Computed values

- CuKSe [P6$_{3}$/mmc, no. 194]: r2SCAN meta-GGA high-frequency dielectric constant ε$_{∞}$ (r2SCAN) 6.44
- HgPSeS$_{2}$ [P$\bar{1}$, no. 2]: rev-vdW-DF2 net magnetic moment μ 0.0 Bohr magnetons per atom
- FeKSe$_{2}$ [C2/c, no. 15]: r2SCAN meta-GGA volume 28 Å^3/atom
- YNi2Si2 [I4/mmm]: DFT (PBEsol) electrical resistivity of a square nanowire 8 nm wide at 300 K 18.9 uOhm cm